First-principles data

## Ga3MnRu2 in P-3m1, V_Mn^{0} defect
r2SCAN results
ΔM_tot per vacancy: -3.24 Bohr magnetons

## Mg3S4V in R-3m, Vac_V^{0} defect
r2SCAN+rVV10 results
ΔM_tot per vacancy: 1.89 Bohr magnetons

## CoSc2HfO6 in Ibca, neutral O vacancy
r2SCAN+U+rVV10 results
ΔM_tot per vacancy: 0.00 Bohr magnetons

## BeLiO4V in I-4, Vac_O^{0} defect
r2SCAN+U results
ΔM_tot per vacancy: 2 Bohr magnetons

## BNZr4 in C2/m, V_B^{0} defect
r2SCAN results
ΔM_tot per vacancy: 0.00 Bohr magnetons

## Al4C4Zr in P-3m1, V_C^{0} defect
r2SCAN results
ΔM_tot per vacancy: 0.00 Bohr magnetons

## PbSm2ZrO7 in Ama2, neutral O vacancy
r2SCAN results
remark: 4f moments left out
ΔM_tot per vacancy: 0.00 Bohr magnetons

## BaCuKSe4Sn in I222, V_Cu^{0} defect
r2SCAN results
ΔM_tot per vacancy: 0.24 Bohr magnetons

## AlNSc2 in C2/c, V_N^{0} defect
r2SCAN results
ΔM_tot per vacancy: 0.00 Bohr magnetons

## Ca3Hf4N8Na in R-3m, V_N^{0} defect
r2SCAN results
ΔM_tot per vacancy: 0.00 Bohr magnetons

## Al3Co2O12Si2Y in I4_1/acd, V_O^{0} defect
r2SCAN+U results
ΔM_tot per vacancy: 0.00 Bohr magnetons

## AlCNSi in P3m1, V_N^{0} defect
r2SCAN results
ΔM_tot per vacancy: 0.00 Bohr magnetons